First-principles data

With r2SCAN, we obtain for a periodically ordered alloy containing 1 B_Si per 16 Si lattice sites in silicon [#227] (neutral Si15B cell of symmetry F-43m, in tension along [111], other stresses relaxed) a length of the most stretched Si–B bond at 0% tensile strain of 2.101 angstrom, a length of the most stretched Si–B bond at 1% tensile strain of 2.114 angstrom, a length of the most stretched Si–B bond at 2.5% tensile strain of 2.131 angstrom, a length of the most stretched Si–B bond at 5% tensile strain of 2.168 angstrom, a length of the most stretched Si–B bond at 7.5% tensile strain of 2.222 angstrom and a length of the most stretched Si–B bond at 10% tensile strain of 2.289 angstrom.